{"formula": "the reaction cyclo[C(CHCH)CHCHCHCH]* + O* → cyclo[C(CHC)CHCHCHCH]* + OH* on Ir(111)", "xc": "RPBE//rev-vdW-DF2", "remark": "not checked against measurements", "reaction energy (each species adsorbed separately) [eV]": 0.29}
{"formula": "clean amorphous InGaZnO4 surface", "case": "C atom (in C2H5Zn; bonded to 2 H, C and Zn) of reacted ZnEt2 (split into C2H5Zn (on O) and C2H5 (on In)), surface coverage 0.86 nm⁻²", "xc": "r2SCAN ΔSCF on r2SCAN+rVV10 geometries", "remark": "not checked against measurements; one small patch, and a learned potential made the glass; other products may be lower", "core-level C 1s binding-energy shift (relative to C bonded to 2 H, C and Zn in gaseous ZnEt2) [eV]": -0.62, "initial-state part of the C 1s shift (relative to C bonded to 2 H, C and Zn in gaseous ZnEt2) [eV]": 0.76, "final-state (screening) part of the C 1s shift (relative to C bonded to 2 H, C and Zn in gaseous ZnEt2) [eV]": -1.38}
{"formula": "reaction Ti(CH3CH(CH3)O)4(NH2)* → Ti(CH3CH(CH3)O)4* + NH2* on N/Ti-terminated TiN(100)", "xc": "rev-vdW-DF2", "remark": "this method puts whole depositions too far uphill", "reaction energy (each species adsorbed separately) [eV]": 0.42}
{"formula": "the reaction SiHCH3* → CH3* + SiH* on Si-terminated tetragonal WSi2(112)", "xc": "rev-vdW-DF2", "remark": "this method missed its lab check; the surface itself rearranges", "activation barrier from the adsorbed reactant [eV]": 1.04}
{"formula": "anatase TiO2", "sg": "I41/amd", "case": "Mg on Ti's site, charge 0, atom: Ti with 6 O at 1.78 to 2.03 Å, 3.2 Å from the defect", "xc": "HSE06 ΔSCF on r2SCAN geometries", "remark": "such values missed their lab check, which had only other elements; metastable, as the same atoms form a lower defect", "core-level Ti 2p binding-energy shift (relative to the perfect crystal) [eV]": -0.30}
{"formula": "clean Si(111)-2×2 with adatoms", "case": "band of the antisymmetric Si-H stretch of SiH2 bonded to Cl and Si (one mode per cell) at the reacting site after the step SiH2Cl2(g) → SiH2Cl* + Cl* (at an adatom and the nearest rest atom (bare Si and bare Si)), cell area 1.5 nm²", "xc": "rev-vdW-DF2", "remark": "not checked against measurements; the product may have lower forms", "infrared intensity (per cell, field normal to the surface) [km/mol]": 0.1}
{"formula": "Al- and Ta-codoped o-ZrO2 (Pca2₁), Al at 6.25% and Ta at 6.25% of the cation sublattice", "case": "0 GPa, Zr28Al2Ta2O64 quasirandom supercell, single configuration, single domain, 1-axis on the long axis, 3-axis on the polarization vector as defined from cubic fluorite", "xc": "r2SCAN meta-GGA", "remark": "not checked against measurements", "piezoelectric constant e33 [C/m²]": -1.88, "piezoelectric constant e31 [C/m²]": -3.05, "piezoelectric constant e32 [C/m²]": -2.24, "piezoelectric constant e15 [C/m²]": -0.51, "piezoelectric constant e24 [C/m²]": 0.87}
{"formula": "polar orthorhombic (Pca21) ZrO2 with Mn on 9.38% of the cation sites and compensating vacancies on 4.69% of the O sites", "case": "relaxed lattice parameters and positions (zero stress), one Zr29Mn3O61 SQS, no configurational averaging", "xc": "r2SCAN meta-GGA", "remark": "not checked against measurements; a more distorted form of the stress-free polar phase is lower", "mean optical permittivity": 4.98}
{"formula": "unsupported 8-cation-layer Hf0.5Zr0.5O2 (100) slab cleaved from the tetragonal P42/nmc phase", "case": "indexed with a = 3.6 Å, b = 3.6 Å, c = 5.2 Å, alternating Hf/Zr planes, +1.5% in-plane biaxial strain, unpassivated", "xc": "LDA on r2SCAN+rVV10 geometries", "remark": "not checked against measurements", "energy of the equally strained crystal that it was cut from relative to the bulk monoclinic (P21/c) phase without strain [meV per cation]": 119.1}
{"formula": "gas-phase ion-pair formation e⁻ + MoCpMe(CO)3 → MoCp(CO)3⁺ + CH3⁻ + e⁻", "xc": "PBE0-D3(BJ)//ωB97X-D3(BJ)", "remark": "not checked against measurements", "thermochemical threshold energy at 0 K [eV]": 9.29}
{"formula": "SiHCH3 adsorbed on Si-terminated hexagonal MoSi2(10-11)", "xc": "RPBE//rev-vdW-DF2", "remark": "the same calculation in rev-vdW-DF2 missed its lab check", "formation energy (against CH4(g), SiH4(g) and H2(g)) [eV]": -0.03}
{"formula": "gaseous SiMe2(OMe)2", "case": "name: dimethoxydimethylsilane", "xc": "binary-encounter-Bethe (BEB) theory on Hartree-Fock orbitals with an ωB97M-V threshold", "remark": "not checked against measurements", "total electron-impact ionization cross section at 100 eV [Å²]": 16.5, "total electron-impact ionization cross section at 200 eV [Å²]": 13.4, "total electron-impact ionization cross section at 500 eV [Å²]": 7.99, "total electron-impact ionization cross section at 1000 eV [Å²]": 4.87}
{"formula": "H_fcc/Ru(0001) at θ_H = 1", "case": "surface Ru atom (bonded to 2 H and 9 Ru, and to O of the adsorbate; level with the adsorbate-free surface's top heavy atom; one of 3 alike) beside reacted HCHO (turned into CH3O (with H from the slab, on Ru)), surface coverage 0.99 nm⁻²", "xc": "PBEsol ΔSCF on r2SCAN+rVV10 geometries", "remark": "other products may be lower", "core-level Ru 3d5/2 binding energy (from the Fermi level, calibrated to one measured line) [eV]": 279.98, "core-level Ru 3d5/2 binding-energy shift (relative to the substrate's own line) [eV]": -0.01}
{"formula": "one W atom on free-standing monolayer h-BN with a single B vacancy, at 6% biaxial tension", "case": "at the relaxed adatom position", "xc": "r2SCAN+rVV10", "Bader charge of W [e]": 1.53, "Hirshfeld moment of W [μB]": 2.47, "net spin moment [μB]": 3, "shortest W-N distance [Å]": 1.95}
{"formula": "isolated neutral F–Cs diatomic system", "case": "lowest-energy state found, with respect to the isolated atoms", "xc": "scalar-relativistic PBE0", "remark": "not checked against measurements", "interaction energy (0.2 Å apart) [eV]": 8859.2, "interaction energy (0.25 Å apart) [eV]": 5455.0, "interaction energy (0.3 Å apart) [eV]": 3612.2, "interaction energy (0.35 Å apart) [eV]": 2519.6, "interaction energy (0.4 Å apart) [eV]": 1798.7, "interaction energy (0.45 Å apart) [eV]": 1300.4}
{"formula": "unsupported 8-cation-layer ZrO2 (100) slab cleaved from the tetragonal P42/nmc phase", "case": "Miller indices referred to a 3.6 × 3.6 × 5.2 Å cell, 5 H2O adsorbed per 37 Å² surface cell on each side", "xc": "PBEsol on r2SCAN+rVV10 geometries", "remark": "not checked against measurements", "energy relative to the bulk monoclinic (P21/c) phase and free H2O at 0 K [meV per cation]": -179.1, "energy of the crystal that it was cut from relative to the bulk monoclinic (P21/c) phase [meV per cation]": 78.7}
{"formula": "the reaction AlCpCl2* → AlCpCl* + Cl* on Al/Sc-terminated Al3Sc(111)", "xc": "RPBE//rev-vdW-DF2", "activation barrier from the adsorbed reactant [eV]": 0.14, "energy of the transition state relative to the gas-phase reactant [eV]": -0.42}
{"formula": "polar orthorhombic (Pca21) ZrO2 with Mg on 3.12% of the cation sites and compensating vacancies on 1.56% of the O sites", "case": "lattice-matched to the polar phase's (111) plane under -2% biaxial strain, own minimum-energy orientation, cation disorder from a single Zr31MgO63 SQS", "xc": "r2SCAN+rVV10", "remark": "not checked against measurements", "computed band gap (counting any defect levels) [eV]": 4.0}
{"formula": "GaAs", "sg": "F-43m, #216", "case": "beryllium on the gallium sublattice at the Ga-core 30° Shockley partial dislocation, Burgers vector 1/6⟨112⟩, line along ⟨110⟩, glide plane (111), core structure: glide set, with its core atoms paired along the line, one defect per 16.0 Å of line", "xc": "r2SCAN meta-GGA", "distance from Be to its nearest atom (in the bulk, charge -1) [Å]": 2.29, "Löwdin charge of Be (in the bulk, charge -1) [e]": 1.36}
{"formula": "alpha-cristobalite SiO2 (101) surface carrying 4.9 × 10¹⁴ single silanols/cm²", "case": "band of the Si-O stretch of OH bonded to Si (mixed with the motion of the slab's own bonds; bend of OH bonded to Si; 3 modes per cell) at the reacting site after the step Hf-O-H* + HfCl4 → Hf-O-HfCl3* + HCl (earlier: HfCl4 binds at O-H and loses Cl as HCl, then H2O replaces the grafted group's Cl with OH, releasing HCl (three times)), cell area 1.6 nm²", "xc": "r2SCAN+rVV10", "remark": "not checked against measurements; the product may have lower forms", "infrared intensity (per cell, field normal to the surface) [km/mol]": 56}
{"formula": "gas-phase ion-pair formation e⁻ + Ta(iPr)Cl4 → TaCl4⁻ + iPr⁺ + e⁻", "xc": "B2GP-PLYP-D3(BJ)//ωB97X-D3(BJ)", "remark": "not checked against measurements; a ground state's spin is unsure", "thermochemical threshold energy at 0 K [eV]": 7.81}
{"formula": "the gas-phase reaction Fe(dmap)3 → Fe(dmap)2 + dmap", "case": "dmap: 1-dimethylamino-2-propoxo", "xc": "a collision-limit estimate on PBE0-D3(BJ)", "remark": "not checked against measurements; a ground state's spin is unsure", "log10 of an upper bound on the high-pressure rate constant in s⁻¹ (200 °C)": -5.6, "log10 of an upper bound on the high-pressure rate constant in s⁻¹ (300 °C)": -0.9, "log10 of an upper bound on the high-pressure rate constant in s⁻¹ (400 °C)": 2.4}
{"formula": "initially bare AlN(10-10), after replacing 3.2 N per nm² by 3 Cl each", "case": "reaction N(surface) + 3/2 Cl2(g) → 3 Cl(surface) + 1/2 N2(g), 0.93 nm² cell", "xc": "r2SCAN+rVV10", "remark": "not checked against measurements", "mean reaction energy (from zero up to this coverage) [eV]": -6.23}
{"formula": "gas-phase reaction Hf(OMe)3(OSiMe3) → Hf(OMe)3 + OSiMe3", "xc": "ωB97M-V//PBE0-D3(BJ)", "remark": "not checked against measurements", "bond dissociation enthalpy at 298 K [kJ/mol]": 567.2, "Gibbs energy of reaction at 298 K and 1 bar [kJ/mol]": 504, "Gibbs energy of reaction at 500 K and 1 bar [kJ/mol]": 456, "Gibbs energy of reaction at 700 K and 1 bar [kJ/mol]": 409}